crystal & space group & system & theory & remark & frequency at which the cumulative κ$_{L}$ reaches 50% of its total [THz] & phonon mean free path at 50% cumulative thermal conductivity [nm] \\
\hline
3C-SiC & F$\bar{4}$3m & hydrogen-for-carbon substitution (H$_{\mathrm{C}}$), q = 0, 1 unpaired e⁻, off-site H, n$_{def}$ = 1 × 10²⁰ cm⁻³, T = 300 K, BTE-RTA & r²SCAN + T-matrix and Boltzmann transport & this method missed its lab check; leaves out scattering by the defect's spin or reorientation; may not be converged in the phonon mesh & 1.9 & 3700 \\
β-Ga$_{2}$O$_{3}$ & - & lithium-for-gallium substitution (Li$_{\mathrm{Ga}}$), Ga(tet) site, q = -2, N$_{defect}$ = 1e20 cm^-3, T = 300 K, BTE-RTA, no scattering by free carriers & PBEsol (partly with r²SCAN force constants) + T-matrix and Boltzmann transport & the same calculation in r2SCAN missed its lab check on dopants that give free carriers; the defect's scattering is probably a little low; the change in the bonds probably reaches beyond the atoms calculated & 2.1 & 77 \\
rhombohedral GaInZnO$_{4}$ & R3m & phosphorus-for-zinc substitution (P$_{\mathrm{Zn}}$), ordered model, q = +3, n$_{def}$ = 1×10²⁰ cm⁻³, T = 300 K, BTE-RTA without phonon-carrier scattering & HSE06 (partly with r²SCAN force constants) + T-matrix and Boltzmann transport & the same calculation in r2SCAN missed its lab check on dopants that give free carriers; the defect's scattering is probably a little low; the real, disordered material conducts heat much less well & 1.3 & 290 \\
cubic C & Fd$\bar{3}$m & substitutional aluminum atom (Al$_{\mathrm{C}}$), 300 K, defect conc. 1E20/cm3, q = +1, 2 unpaired e⁻, relaxation-time approx., excl. free-carrier scattering & HSE06 (partly with r²SCAN force constants) + T-matrix and Boltzmann transport & the same calculation in r2SCAN missed its lab check on dopants that give free carriers; leaves out scattering by the defect's spin or reorientation; rough, as its spin state depends on the k-points & 5.3 & 2200 \\
cubic In$_{2}$O$_{3}$ & - & O vacancy, charge state +2, free-carrier scattering neglected, defect concentration 1 × 10²⁰ cm⁻³, T = 300 K, RTA & HSE06 (partly with r²SCAN force constants) + T-matrix and Boltzmann transport & the same calculation in r2SCAN missed its lab check on dopants that give free carriers; the defect's scattering is probably a little low; the change in the bonds probably reaches beyond the atoms calculated; a lower structure may have been missed; this charge state may not be the stable one & 1.4 & 110 \\
MgO & - & erbium-for-magnesium substitution (Er$_{\mathrm{Mg}}$), charge state +1, free-carrier scattering neglected, defect concentration 1 × 10²⁰ cm⁻³, T = 300 K, RTA & PBEsol (partly with r²SCAN force constants) + T-matrix and Boltzmann transport & the same calculation in r2SCAN missed its lab check on dopants that give free carriers; the defect's scattering is probably a little low & 6.7 & 20 \\
cassiterite (SnO$_{2}$) & - & hafnium-for-tin substitution (Hf$_{\mathrm{Sn}}$), uncharged defects at 1E20/cm3, 300 K, relaxation-time approx. & PBEsol (partly with r²SCAN force constants) + T-matrix and Boltzmann transport & the same calculation in r2SCAN missed its lab check & 2.9 & 55 \\
alpha-Al$_{2}$O$_{3}$ & - & magnesium-for-aluminum substitution (Mg$_{\mathrm{Al}}$), charge state -1, free-carrier scattering neglected, defect concentration 1 × 10²⁰ cm⁻³, T = 300 K, RTA & PBEsol (partly with r²SCAN force constants) + T-matrix and Boltzmann transport & the same calculation in r2SCAN missed its lab check on dopants that give free carriers; the defect's scattering is probably a little low & 4.8 & 51 \\
monoclinic HfO$_{2}$ & P2$_{1}$/c & aluminum-for-hafnium substitution (Al$_{\mathrm{Hf}}$), charge state -1, free-carrier scattering neglected, defect concentration 1 × 10²⁰ cm⁻³, T = 300 K, RTA & PBEsol (partly with r²SCAN force constants) + T-matrix and Boltzmann transport & the same calculation in r2SCAN missed its lab check on dopants that give free carriers; the defect's scattering is probably a little low; the host's anharmonic force constants fit less well than usual & 2.1 & 40 \\
GaAs & - & hydrogen interstitial (H$_{\mathrm{i}}$), charge state +1, free-carrier scattering neglected, defect concentration 1 × 10²⁰ cm⁻³, T = 300 K, RTA & HSE06 (partly with r²SCAN force constants) + T-matrix and Boltzmann transport & the same calculation in r2SCAN missed its lab check on dopants that give free carriers; the defect's scattering is probably a little low; from a small supercell, whose images affect the defect strongly; rough, as an atom is too loosely held to be harmonic & 1.9 & 120 \\
zinc-blende BP & F$\bar{4}$3m & carbon-for-boron substitution (C$_{\mathrm{B}}$), charge state +1, free-carrier scattering neglected, defect concentration 1 × 10²⁰ cm⁻³, T = 300 K, RTA & PBEsol (partly with r²SCAN force constants) + T-matrix and Boltzmann transport & the same calculation in r2SCAN missed its lab check on dopants that give free carriers & 5.2 & 680 \\
InP & - & tantalum-for-indium substitution (Ta$_{\mathrm{In}}$), charge state +2, free-carrier scattering neglected, defect concentration 1 × 10²⁰ cm⁻³, T = 300 K, RTA & HSE06 (partly with r²SCAN force constants) + T-matrix and Boltzmann transport & the same calculation in r2SCAN missed its lab check on dopants that give free carriers; the defect's scattering is probably a little low; from a small supercell, whose images affect the defect strongly & 1.0 & 570 \\
AlN & - & antimony-for-aluminum substitution (Sb$_{\mathrm{Al}}$), charge state -2, free-carrier scattering neglected, defect concentration 1 × 10²⁰ cm⁻³, T = 300 K, RTA & HSE06 (partly with r²SCAN force constants) + T-matrix and Boltzmann transport & the same calculation in r2SCAN missed its lab check on dopants that give free carriers; the defect's scattering is probably a little low; from a small supercell, whose images affect the defect strongly & 5.8 & 40 \\
Si & - & substitutional zinc atom (Zn$_{\mathrm{Si}}$), RTA at 300 K, 1×10^20 uncharged defects per cm³, each with 2 unpaired electrons & PBEsol (partly with r²SCAN force constants) + T-matrix and Boltzmann transport & the same calculation in r2SCAN missed its lab check; leaves out scattering by the defect's spin or reorientation; rough, as its electronic state depends on the k-points & 1.4 & 1600 \\
zinc-blende GeSi & F-43m & Au on Si's site, ordered model, charge -1, no free-carrier scattering, 1e20 defects/cm³, 300 K, relaxation-time approximation & HSE06 (partly with r²SCAN force constants) + T-matrix and Boltzmann transport & the same calculation in r2SCAN missed its lab check on dopants that give free carriers; rough, as its electronic state depends on the k-points; the real, disordered material conducts heat much less well; the force constants are rough & 2.1 & 77 \\